Computed values

rev-vdW-DF2 predicts that a single Bi adatom on bare rutile TiO2(110) (unreacted with the surface) (remark: the same calculation in r2SCAN+rVV10 missed its lab check; depends on the slab's thickness) has an adatom binding energy Eb, free-atom reference (positive = bound) of 1.11 eV.